Calculated properties

DFT (PBEsol) run on ordered Nb0.75Ta0.25Mo [P4/mmm, no. 123] finished: second-order elastic constant C33 = 407.3 GPa, second-order elastic constant C44 = 65.53 GPa, Hill-averaged Poisson ratio = 0.335, vL (polycrystal) = 5.730 km/s, vt (polycrystal) = 2.851 km/s, Debye temperature (elastic) = 375.6 K
DFT (PBEsol) run on Al3PBi2 [P4/mmm] finished: computed E_gap = 0.00 eV
DFT (PBEsol) run on Ag4Mg5Tl [P4/mmm], +3% biaxial strain in the (001) plane (remark: doubtful) finished: strain-induced change in total energy = 7.771 meV atom⁻¹
optPBE-vdW run on Cr3Ti4 [I4/mmm, no. 139] (remark: doubtful: it includes the strain energy of another functional's geometry) finished: formation energy per atom = 0.06 eV/atom
hybrid DFT (HSE06) run on ordered Al0.5Ga0.5 [R-3m, no. 166], -1.5% biaxial strain in the (0001) plane, other dimensions held finished: computed E_gap = 0.00 eV
PET-OMat-S (machine-learned potential) run on Co4FeVS8 [R3m, no. 160] finished: bulk modulus = 101 GPa
DFT (r2SCAN) run on Ba3Ag2Bi4 [C2/m], on the lattice of Ba3Ag2Sb4 (remark: doubtful: a control may not isolate what it is meant to, or may not be quite as described) finished: density of states within about 0.2 eV of the Fermi energy = 0.131 states/eV per atom
HSE06+D3(BJ) run on NbW3SSe7 [P3m1, no. 156], at 3 GPa finished: density of states within about 0.4 eV of the Fermi energy = 0.170 states/eV per atom